First-principles data

Compound; Symmetry; Theory; V/N [Å³/atom]
NiSnGe; F-43m; r2SCAN; 17.7